Calculated properties

crystal & system & functional & remark & result \\
\hline
clean W(110) & reaction [C4H3N]H* + Hf(NMe2)4 → [C4H3N]Hf(NMe2)3* + HNMe2 (Hf(NMe2)4 = tetrakis(dimethylamido)hafnium) at a full inhibitor layer of pyrrole (bound by pyrrole → C4H4N* + ½ H2; 4.7 per nm²), less one molecule per cell,, 1.48 nm² slab cell, gas phase at 10 Pa & transition-state theory on optB88-vdW//r2SCAN+rVV10 & not checked against measurements; with estimated vibrations & Arrhenius activation energy of the reaction from the adsorbed state (250 °C) 0.30 eV; log10 of the rate constant of the reaction from the adsorbed state in s⁻¹ (250 °C) 5.6; log10 of the reverse rate constant in s⁻¹ (250 °C) 9.8; log10 of the reaction probability per collision (250 °C) -1.8 \\
O adatom on free-standing monolayer 2H-WS$_2$ & - & r2SCAN+rVV10 & - & most stable charge with Fermi level in mid gap 0.00 e \\
amorphous InGaZnO4 & O atom (bonded to 2 In and 1 Ga; 2.97 Å from the defect) at interstitial H (charge -1; as H on metal; nearest metals Ga at 1.6 Å, Zn at 2.0 Å, Ga at 2.8 Å, In at 3.0 Å and Ga at 3.3 Å) & DFT (r2SCAN) & not checked against measurements; a learned potential made the glass; usually not the lowest form at this charge; includes a lasting rearrangement of the glass; without the cell's charged background, about 0.2 eV higher per unit of positive charge; with the core hole its sign may differ & initial-state O 1s binding-energy shift (relative to its element's mean in the defect-free film) -0.06 eV; initial-state O 1s binding-energy shift (relative to the same atom without the defect) -0.06 eV \\
a-InGaZnO (In:Ga:Zn = 2:1:2) & O atom (bonded to 2 In and 2 Zn; 3.14 Å from the defect) at interstitial H (charge +1; as a hydroxyl; nearest metals Ga at 2.4 Å, In at 2.4 Å, In at 2.7 Å, Zn at 2.8 Å and Zn at 3.0 Å) & HSE06 on r2SCAN geometries & such values missed their lab check; a learned potential made the glass & quadrupole coupling C_Q of ¹⁷O 3.67 MHz \\